InGaSSe (space group P3m1) by PET-OMat-S+D3(BJ) (machine-learned potential) → volume 25.1 Å³ per atom